According to PET-OMat-S (machine-learned potential), NbW<sub>2</sub>CN<sub>2</sub> (P3m1) has a bulk modulus K of 340 GPa.
According to r2SCAN+rVV10, Ga<sub>2</sub>AlAs<sub>2</sub>Sb (P3m1) has a bulk modulus K of 67 GPa.
At the DFT-PBE level, NbCd<sub>3</sub> (Pm-3m) shows a bulk modulus K of 95 GPa.
At the DFT-PBEsol level, Ga<sub>3</sub>Al<sub>3</sub>P<sub>5</sub>As (P3m1) shows a bulk modulus K of 83 GPa.
According to MACE-MPA-0+D3(BJ) (machine-learned potential), beta-InSe has a bulk modulus K of 30 GPa. Experiment gives InSe (γ, R3m) a bulk modulus of 24 GPa (single crystal, single-crystal XRD).
At the MACE-MPA-0 (machine-learned potential) level, ordered PdNiSi<sub>0.5</sub>Ge<sub>1.5</sub> (Pm) shows a bulk modulus K of 127 GPa.
At the revPBE level, Mg4TeSeS2 (Cm) shows a bulk modulus K of 42 GPa.
At the AM05 level, VCoSi (F-43m) shows a bulk modulus K of 204 GPa.
According to DFT-PBE, ordered AlAs<sub>0.75</sub>P<sub>0.25</sub> (P-43m) has a bulk modulus K of 71 GPa.
According to SevenNet-l3i5 (machine-learned potential), TiMnGa<sub>2</sub> (Cmmm) has a bulk modulus K of 99 GPa.
According to PET-OMAD-S+D3(BJ) (machine-learned potential), Al<sub>3</sub>PAsSb (Imm2) has a bulk modulus K of 71 GPa.
At the PET-OMAD-S (machine-learned potential) level, Ti4CN3 (P4/mmm) shows a bulk modulus K of 271 GPa.